Computed values

| Formula | Space group | System | Method | Cleavage energy [J/m²] |
|---|---|---|---|---|
| romarchite (SnO) | - | freestanding sheet, 1-layer | PBE+D3(BJ) | 0.56 |
| InTeI | P21/c | sheet, 2 layers | PBE+D3(BJ) | 0.25 |
| SnPt2S6 | P-31m | sheet, 1 layer | r2SCAN+rVV10 | 0.26 |
| monoclinic Sn4TiS10 | C2/m | freestanding sheet, number of layers: 2 | LDA | 0.26 |